DFT results

DFT-r2SCAN predicts that monoclinic Ag2ZnSiO4 [Pc, no. 7] (biaxial ε_∥ = -1.6%, (001) plane) has a maximum distance from Si to its first-shell neighbors of 1.640 Å and a lattice strain perpendicular to the (001) planes of 2.002 %.

DFT-r2SCAN gives orthorhombic YPdGeSi [Cmcm, no. 63] (biaxial ε_∥ = +0.5%, (010) plane) a maximum distance from Si to its first-shell neighbors of 2.426 Å and a lattice strain perpendicular to the (010) planes of -0.602 %.

DFT-r2SCAN gives monoclinic Sn4GeSi3 [Cm, no. 8] (biaxial ε_∥ = -0.8%, (001) plane) a maximum distance from Si to its first-shell neighbors of 2.691 Å and a lattice strain perpendicular to the (001) planes of 0.575 %.

r²SCAN+rVV10 gives trigonal Sn3Si5C6Ge2 [P3m1, no. 156] (remark: doubtful: a label or description may not fit the structure that was computed) a maximum distance from Si to its first-shell neighbors of 1.999 Å.